Simulation summary

Mg2HfZrO6 in #225 / PBEsol (remark: doubtful) / hole eff. mass (directional harmonic avg.) 1.549 m₀